Calculated properties

formula & system & theory & remark & electron affinity (EA) [eV] \\
\hline
H2 Mn1 O2 & two-dimensional crystal, +2% equibiaxial in-plane strain & PBE+D2 & - & 1.82 \\
Bi1 Sb1 Se1 Te2 & two-dimensional crystal, +1.5% equibiaxial in-plane strain & DFT (PBEsol) & doubtful & 4.48 \\
Br2 Ti1 & two-dimensional crystal & DFT (PBEsol) & - & 4.04 \\
As1 Cd2 I1 & two-dimensional crystal & rSCAN & - & 3.83 \\